DFT results

## gaseous [MgF2]2, name: magnesium difluoride dimer
ωB97M-V//ωB97X-D3(BJ) results
Mg 3s character of the added electron's orbital after structural rearrangement of the anion: 69 %
F 2p character of the added electron's orbital after structural rearrangement of the anion: 5 %
added-electron MO fraction not in occupied free-atom subshells, rearranged anion: 23 %
r_rms of the excess-electron orbital (rearranged anion): 2.1 angstrom